When Y on Sb's site in BiSbTe3 (space group P2/m) (an ordered alloy) is calculated with DD-RSH-CAM, the distance from the Y atom to its nearest neighbour, Te (charge 0) is 3.09 Å and the displacement of the Y atom from the lattice site (charge 0) is 0.12 Å.